First-principles data

harmonic transition-state theory on RPBE//rev-vdW-DF2 run on dissociation of adsorbed SiClF2 into SiClF* and F* on Si-terminated t-MoSi2(112) (tetragonal) (remark: the saddle has no imaginary mode on a rigid slab) finished: log10 of the forward rate constant in s⁻¹ at 200 °C = 5.2, log10 of the forward rate constant in s⁻¹ at 300 °C = 6.4, log10 of the forward rate constant in s⁻¹ at 400 °C = 7.2, log10 of the reverse rate coefficient in s⁻¹ per surface site at 300 °C, for unit coverages of the reacting species = 7.2
ωB97M-V/SMD//B3LYP-D4 with no outer waters run on aqueous [Ru(C5H10NO2S)(H2O)3]²⁺, octahedral, doublet, ligand bound by 1 amine N, 1 carboxyl O and 1 thioether S; ligand, in any protonation state: L-methioninate finished: Ru–ligand Wiberg bond order (carboxyl O donor) = 0.56, WBI(Ru–N_amine) = 0.48, Wiberg bond order from Ru to the ligand's thioether S = 0.63, lowest Ru–OH2 Wiberg bond index = 0.27, greatest Ru–O_w Wiberg index among the water ligands = 0.33
ωB97M-V//ωB97X-D3(BJ) run on process e⁻ + ZrF4(PH3) → ZrF4⁻ + PH3 (DEA, gas phase) (remark: not checked against measurements) finished: thermochemical onset at 0 K = -0.20 eV
HSE06 on r2SCAN geometries run on a-InGaZnO (In:Ga:Zn = 1:1:4), In atom (bonded to 6 O; to 5 O without the defect; 2.52 Å from the defect) at interstitial H (charge -1; as a hydroxyl; nearest metals Ga at 2.5 Å, In at 2.5 Å, In at 2.6 Å, In at 2.7 Å and Zn at 2.8 Å) (remark: such values missed their lab check, which had only other elements; a learned potential made the glass; it may ionize in a larger cell; metals trap two of the electrons, and in HSE06 such forms are almost never as stable as charge +1; includes a lasting rearrangement of the glass) finished: ¹¹⁵In C_Q = -204 MHz